- P-6m2 TaN(10-10) on Fm-3m PbS(100): r2SCAN+rVV10 with HSE06 band edges (remark: this method failed a lab check: a barrier's change between two metals on one substrate) p-type SBH 0.10 eV
- interface of Hg₀.₁₈₇₅Cd₀.₈₁₂₅S₀.₆₂₅Se₀.₃₇₅ with CdS₁₋ₓSeₓ (x = 0.9375), (001) orientation, at the in-plane lattice constant of ZnTe: HSE06 + spin-orbit coupling band offset CBM(second layer) − CBM(first layer) 0.160 eV, band offset VBM(first layer) − VBM(second layer) -0.076 eV, theoretical band gap of the first layer 1.329 eV, theoretical band gap of the second layer 1.413 eV
- ScIr₂/α-Ga₂O₃(0001): r2SCAN with HSE06 band edges (remark: this method failed its lab check) n-type SBH 0.13 eV, p-type SBH 4.49 eV
- P63/mmc PtSn(10-10) on P-3m1 La2O3(0001): r2SCAN+rVV10 (remark: this method failed a lab check: work of separation) W_sep 0.69 J/m²
- interface of Si₁₋ₓGeₓ (x = 0.375) with Si₁₋ₓSnₓ (x = 0.0625), (001) orientation, at the in-plane lattice constant of Si₀.₇₅Ge₀.₂₅: HSE06 + spin-orbit coupling band offset CBM(second layer) − CBM(first layer) -0.147 eV, band offset VBM(first layer) − VBM(second layer) 0.139 eV, theoretical band gap of the first layer 0.976 eV, theoretical band gap of the second layer 0.967 eV
- single-layer HfS₂ with a cubic HfO₂(111) overlayer: r2SCAN+rVV10 (remark: this method missed its lab check) out-of-plane static dielectric constant of the film material (bulk value) 31.9, high-frequency relative permittivity ε∞ of the film's bulk crystal along the interface normal 4.93
- WSi₂(110)–single-layer HfSe₂ interface: r2SCAN+rVV10 unrelaxed separation energy per unit area 0.760 J/m², vertical distance between the monolayer and the surface 2.805 angstrom, contact work function 4.285 eV, vacuum-level shift ΔE_vac upon sheet adsorption 0.554 eV
- HfO₂(010) [Pbca] with a hexagonal CdSe(11-20) overlayer: r2SCAN+rVV10 W_sep 0.97 J/m², minimum distance across the interface d_min 2.22 angstrom, potential step due to the interface dipole -0.12 eV
- Tl₂PtCl₆(100) with a SrSiO₃(10-1) overlayer: r2SCAN+rVV10 W_sep 0.51 J/m², minimum distance across the interface d_min 2.51 angstrom, potential step due to the interface dipole 0.24 eV
- R3m Sb2TeSe2(0001) on Pnma SnSe(100): r2SCAN+rVV10 W_sep 0.34 J/m², minimum distance across the interface d_min 3.49 angstrom
- TiPdGe/ZnO(000-1): r2SCAN meta-GGA interfacial energy γ -2.63 J/m²
- InP(100) with a ZnAl₂Te₄(100) overlayer: r2SCAN+rVV10 W_sep 0.75 J/m², minimum distance across the interface d_min 2.27 angstrom, potential step due to the interface dipole 0.20 eV
- a-Al₂O₃ covered by Tl₃Ba: r2SCAN with HSE06 band edges (remark: a learned potential made the glass; doubtful) p-type SBH 4.926 eV
- ZnWO₄(010) with a ZnSiO₃(110) overlayer: r2SCAN+rVV10 W_sep 0.75 J/m², minimum distance across the interface d_min 1.89 angstrom, potential step due to the interface dipole 0.67 eV
- SnO₂(100)/NbBO₄(110) heterojunction: r2SCAN+rVV10 with HSE06 band edges band offset VBM(film) − VBM(substrate) 0.06 eV, band offset CBM(film) − CBM(substrate) -1.39 eV
- InAs(110)/Ca₂Ta₂O₇(110) heterojunction: r2SCAN+rVV10 with HSE06 band edges band offset VBM(film) − VBM(substrate) 2.35 eV, band offset CBM(film) − CBM(substrate) -1.07 eV
- PtAl₂/InAs(001): r2SCAN meta-GGA interfacial energy γ 0.98 J/m²
- Zr₃Si₂/H-terminated diamond(001): r2SCAN meta-GGA interfacial energy γ 2.22 J/m²
- ZrIr₃(110) with a TiTc(110) overlayer: r2SCAN+rVV10 W_sep 5.52 J/m², minimum distance across the interface d_min 2.40 angstrom, contact potential difference Φ(film) − Φ(substrate) -0.25 eV
- GaAs(110) with a TiTe₂(0001) overlayer: r2SCAN+rVV10 minimum distance across the interface d_min 3.41 angstrom, potential step due to the interface dipole 0.14 eV
- P63/mmc Ru(10-10) on Pm-3m CoAl(110): r2SCAN+rVV10 W_sep 4.60 J/m², minimum distance across the interface d_min 2.34 angstrom, contact potential difference Φ(film) − Φ(substrate) -0.14 eV
- Pd₃B/c-BN(110): r2SCAN meta-GGA interfacial energy γ 3.84 J/m²
- a-Be₀.₆Ti₀.₄O₁.₄/GaN gate stack: r2SCAN meta-GGA (remark: a learned potential made the glass) insulator density 2.994 g/cm3, relative permittivity of the insulating film at optical frequencies 3.833
- ErAu/β-Ga₂O₃(010): r2SCAN with HSE06 band edges (remark: this method failed its lab check; 4f levels left out) n-type SBH 0.00 eV, p-type SBH 4.18 eV